r2SCAN gives orthorhombic ZrZnSr2S5 (Cmc21, no. 36) a mean longitudinal polar phonon of 30 meV.
r2SCAN gives monoclinic Bi2O3 (P21/c, no. 14) a mean longitudinal polar phonon of 45 meV.
r2SCAN predicts that trigonal RhGeSbO6 (P-31c, no. 163) has a mean longitudinal polar phonon of 81 meV.
r²SCAN+rVV10 and r²SCAN gives Ba2ScGaS5 (Cmc21) a mean longitudinal polar phonon of 33 meV.
r2SCAN gives cubic ScAuBa2O6 (Fm-3m, no. 225) a mean longitudinal polar phonon of 61 meV.
r²SCAN+rVV10 and r²SCAN predicts that tetragonal Tl6SCl4 (P4/mnc, no. 128) has a mean longitudinal polar phonon of 22 meV.
r²SCAN+rVV10 and r²SCAN gives orthorhombic Ag2GeTe3 (Cmc21, no. 36) a mean longitudinal polar phonon of 18 meV.
r2SCAN gives orthorhombic CuYSrSeS2 (Cmcm, no. 63) a mean longitudinal polar phonon of 29 meV.
r2SCAN gives half-Heusler VRuSb (F-43m) a mean longitudinal polar phonon of 37 meV.
r2SCAN predicts that tetragonal GaAgGeS4 (I-4, no. 82) has a mean longitudinal polar phonon of 33 meV.
r2SCAN gives RbCaH3 (Pm-3m) a mean longitudinal polar phonon of 84 meV.
r2SCAN predicts that LuCuO2 (P63/mmc) has a mean longitudinal polar phonon of 52 meV.
r2SCAN gives orthorhombic Bi2Rh2NbY (Pmn21, no. 31) a mean longitudinal polar phonon of 25 meV.
r2SCAN gives SrZnOSe (P63mc) a mean longitudinal polar phonon of 37 meV.
r2SCAN gives BaSr3Sn2 (Pmc21) a mean longitudinal polar phonon of 14 meV.
r²SCAN+rVV10 and r²SCAN gives luzonite-type Ga3InAs4 a mean longitudinal polar phonon of 33 meV.
r2SCAN predicts that tetragonal Al2CO (P-4m2, no. 115) has a mean longitudinal polar phonon of 90 meV.
r2SCAN predicts that sinoite (Si2ON2) has a mean longitudinal polar phonon of 117 meV.
r2SCAN gives cubic Al3GaN4 (P-43m, no. 215) a mean longitudinal polar phonon of 106 meV.
r2SCAN gives monoclinic AlBiCa2O6 (P21/c, no. 14) a mean longitudinal polar phonon of 68 meV.
r2SCAN predicts that Ba2ZrSnO6 (Fm-3m) has a mean longitudinal polar phonon of 64 meV.
r2SCAN gives monoclinic Al2Mg2BaN4 (Cm, no. 8) a mean longitudinal polar phonon of 62 meV.
r2SCAN gives triclinic La4As2O4S5 (P1, no. 1) a mean longitudinal polar phonon of 39 meV.
r2SCAN gives rhombohedral RhYF6 (R-3, no. 148) a mean longitudinal polar phonon of 55 meV.